With r2SCAN+U, we obtain for V_O^0 in NiGeO3 in R-3 (at the O-rich extreme) a formation energy E_f of 5.08 eV.
Calculations on the (211) La16RhSi11 surface in P-4 with r2SCAN meta-GGA yield a specific surface energy of 0.96 J m⁻².
Calculations on Ti3Al5 in P4/mmm (treated as non-magnetic) with r2SCAN meta-GGA yield a formation energy per atom of -0.40 eV per atom.
With the study of doping limits (r2SCAN, against HSE06's band edges), we obtain for K4ZnAs2 in R-3m an upper limit of the Fermi level under n-type doping, measured down from the CBM of -0.97 eV and a p-type doping limit relative to the valence band maximum of 0.60 eV.